1. tetragonal AlZn2Ni4Ge in P4/mmm: PBEsol ΔEf -0.38 eV atom⁻¹
2. tetragonal Th3C4As (110) in I-42m: r2SCAN+rVV10 surface energy per unit area 0.80 J m-2